Calculated properties

According to r2SCAN, Pt9SbZn2 [P4/mmm] has an E_form of -0.33 eV atom⁻¹.
At the r2SCAN+rVV10 level, BiIn2Te3 [Immm] shows an E_form of -0.31 eV atom⁻¹.